[PBEsol] cubic AuGeLi2 in F-43m, +1.6% uniaxial strain parallel to [001]: N(E) within ~0.2 eV of EF = 0.257 states/eV per atom, average Fermi velocity = 9.664 10⁵ m/s, strain energy per atom = 0.387 meV per atom, uniaxial stress (tension positive) = 0.559 GPa
[LDA] HfN in P-6m2: N(E) within ~0.2 eV of EF = 0.782 states/eV per atom, average Fermi velocity = 3.379 10⁵ m/s
[PBE+D4] orthorhombic CaCuOTe in Pmmm: N(E) within ~0.2 eV of EF = 0.402 states/eV per atom, average Fermi velocity = 4.191 10⁵ m/s
[PBEsol+SOC] alpha-Sn, external pressure of 0.5 GPa: N(E) within ~0.2 eV of EF = 0.077 states/eV per atom
[revPBE] MoReSe4, two-dimensional structure, with the lattice vectors of MoReS4: N(E) within ~0.2 eV of EF = 0.372 states/eV per atom
[PBE] CdGeH3F3 in Pmmm: N(E) within ~0.2 eV of EF = 0.100 states/eV per atom
[PBEsol] As2S2Te in I41md, on the lattice of Ga2S2Te: N(E) within ~0.2 eV of EF = 0.425 states/eV per atom
[PBEsol] orthorhombic MgPbSn in Fmmm, with the lattice vectors of AgPbSn: N(E) within ~0.2 eV of EF = 0.458 states/eV per atom
[LDA] GeS4Sb2, two-dimensional structure, with the lattice vectors of GeSb2Se4 (remark: doubtful): N(E) within ~0.2 eV of EF = 0.154 states/eV per atom
[LAK] MgSc2V2Cd in Cmmm, +2.4% biaxial strain in the (001) plane, other dimensions held: N(E) within ~0.2 eV of EF = 0.504 states/eV per atom
[PBEsol] rhombohedral Au6LuY in R-3m: N(E) within ~0.2 eV of EF = 0.415 states/eV per atom
[AM05+U] Tl-1201 (Sr2CuTlO5) in P4/mmm (remark: doubtful): N(E) within ~0.2 eV of EF = 0.346 states/eV per atom
[PBEsol] PdAs2 in I4/mmm, -1.2% biaxial strain in the (001) plane: N(E) within ~0.2 eV of EF = 0.415 states/eV per atom, average Fermi velocity = 7.779 10⁵ m/s
[RPBE] MnFePt2 in I-4m2 (remark: not the ground state): N(E) within ~0.2 eV of EF = 0.735 states/eV per atom, average Fermi velocity = 3.243 10⁵ m/s, spin polarization near the Fermi level = -24.58 %, maximum local spin moment = 3.516 μB
[PBEsol] rhombohedral C4HfNb2Ta in R3m, with the lattice vectors of HfNb2VC4: N(E) within ~0.2 eV of EF = 0.286 states/eV per atom
[PBE] monoclinic GeMoSi5Ti2 in Cm: N(E) within ~0.2 eV of EF = 0.443 states/eV per atom
[revTPSS] hexagonal Al6CuIr in P-6m2, external pressure of 2.5 GPa: N(E) within ~0.2 eV of EF = 0.321 states/eV per atom
[SCAN] Ge2C3 in R3m: N(E) within ~0.2 eV of EF = 0.123 states/eV per atom
[r2SCAN] InGa2N2As in Cm: N(E) within ~0.2 eV of EF = 0.032 states/eV per atom
[PW91] LiZrPt2 in Fm-3m: N(E) within ~0.2 eV of EF = 0.490 states/eV per atom, average Fermi velocity = 7.313 10⁵ m/s
[PBEsol] cubic PdSi in P213, with the lattice vectors of CoSi: N(E) within ~0.2 eV of EF = 0.304 states/eV per atom
[PBE] orthorhombic GaH2Te2Y in Pmm2: N(E) within ~0.2 eV of EF = 0.196 states/eV per atom
[PBE] LiMg2Ge in Fm-3m, on the lattice of LiAg2Ge: N(E) within ~0.2 eV of EF = 0.442 states/eV per atom, average Fermi velocity = 7.915 10⁵ m/s, Drude ħω_p (rms average over x, y and z) = 6.834 eV, direction-averaged ρλ = 8.774 10⁻¹⁶ Ω m²
[PBEsol] B2 YAu in Pm-3m: N(E) within ~0.2 eV of EF = 0.607 states/eV per atom, average Fermi velocity = 6.101 10⁵ m/s, melting temperature Tm = 1812 K [measured: melting point = 1873 K (B2)]
[PBEsol] NbMoN2 in Pmm2, on the lattice of WMoN2: N(E) within ~0.2 eV of EF = 0.380 states/eV per atom, average Fermi velocity = 4.907 10⁵ m/s
[r2SCAN] trigonal Co4FeMnNi2 in P3m1: N(E) within ~0.2 eV of EF = 0.659 states/eV per atom, spin polarization near the Fermi level = -53.05 %, maximum local spin moment = 3.065 μB
[LDA (VWN)] TiCoNi2Al2 in P3m1: N(E) within ~0.2 eV of EF = 0.793 states/eV per atom
[PBE] tetragonal CdFeO2 in P4/mmm, with the lattice vectors of MgCdO2: N(E) within ~0.2 eV of EF = 0.866 states/eV per atom, average Fermi velocity = 1.448 10⁵ m/s, spin polarization near the Fermi level = -98.17 %, maximum local spin moment = 3.536 μB
[PBE] orthorhombic Co2Mn2N in Cmmm, ε = +1.5% along [100], all other strain components zero: N(E) within ~0.2 eV of EF = 0.742 states/eV per atom, maximum local spin moment = 2.541 μB, strain energy per atom = 1.869 meV per atom, uniaxial stress (tension positive) = 3.989 GPa
[vdW-DF-cx] tetragonal FeLa2MnO6 in P4/mmm: N(E) within ~0.2 eV of EF = 0.308 states/eV per atom, spin polarization near the Fermi level = -43.04 %, maximum local spin moment = 3.057 μB
[r2SCAN] trigonal Mo3N4Zr in P-3m1: N(E) within ~0.2 eV of EF = 0.372 states/eV per atom
[vdW-DF-cx] rhombohedral GeO2Pd in R-3m, under biaxial strain of -2.4% in the (0001) plane: N(E) within ~0.2 eV of EF = 0.676 states/eV per atom, average Fermi velocity = 2.206 10⁵ m/s